Simulation summary

When the (100) surface of FrCdP (space group P4/nmm) (11.2 Å film) is calculated with HSE06, the surface energy per unit area is 0.37 J/m².
When the (010) surface of NaLiZnSe₂ (space group C2/m) (4.0 Å thick) is calculated with PBEsol, the conduction band minimum below the vacuum level is 2.69 eV.
When HfTa₅C₆ (space group C2/m) is calculated with HISS (remark: doubtful), the electronic DOS in a window of about ±0.4 eV centered on the Fermi energy is 0.214 states/eV per atom.
When Cd₃ZnS₃Te (space group Cm) is calculated with PBEsol (remark: doubtful: the gap is so narrow that the bands may be inverted), the electron band mass is 0.09 m₀.
We ran PET-OMAD-S (machine-learned potential) on a niobium dopant on a tantalum site (NbTa) in Ti₆TaSiC₄ (space group P-6m2) (sublattice concentration 1/4) and found that its ΔE_sub is 0.07 eV.
We ran MS-PBEl on Pt₄Se₆TeS (space group Cm) (remark: doubtful: it includes the strain energy of another functional's geometry) and found that its ΔH_f is -0.32 eV/atom.
We ran TASK on AuCu I and found that its electronic DOS in a window of about ±0.4 eV centered on the Fermi energy is 0.247 states/eV per atom.
When Cu substituting for Zn in ZnAl (space group P4/mmm) (1 in 16) is calculated with r2SCAN (remark: doubtful), the ΔE_sub is -0.34 eV.